DFT results

[r²SCAN] LiNbTe₃O₁₂ (P2): energy separation between the two highest valence bands = 0.17 eV
[r²SCAN] SrCu₂Ge₂ (I4/mmm): real part of the dielectric constant at a wavelength of 633 nm = 3.2, imaginary part of the dielectric function at 633 nm = 8.5
[r²SCAN+rVV10] CaAgSb (P6₃/mmc): heat of formation = -0.78 eV/atom
[r²SCAN+rVV10] NbIBr₃ (Immm): energy above hull (E_hull) = 4 meV/atom, cohesive energy of the solid = 3.48 eV/atom, volumetric mass density = 4.93 g/cm3, formation energy per atom including spin-orbit coupling = -0.936 eV/atom
[r²SCAN] RhIr₂Sn₄ (R-3m): ε_2^inter(0.5 eV) = 34, ε_2^inter(0.75 eV) = 39, ε_2^inter(1 eV) = 31, ε_2^inter(1.25 eV) = 23, ε_2^inter(1.5 eV) = 18, ε_2^inter(2 eV) = 14
[r²SCAN] SrCu₂Si₂ (I4/mmm): heat of formation = -0.38 eV/atom
[r²SCAN+U shifted to the HSE06 gap] ScGa2MoO6 (C2/c): refractive index n (λ → ∞) = 2.02, high-frequency dielectric constant ε_∞ = 4.06, index of refraction n for 589 nm light = 2.07, birefringence Δn at long wavelengths = 0.080, double refraction for 589 nm light = 0.088, Abbe number V_d = 25
[r²SCAN+rVV10] C₆H₁₄N₄O₄S (C2/c): shortest H–N distance = 1.02 Å, shortest C–H distance = 1.09 Å, shortest C–O distance = 1.24 Å, shortest O–S distance = 1.44 Å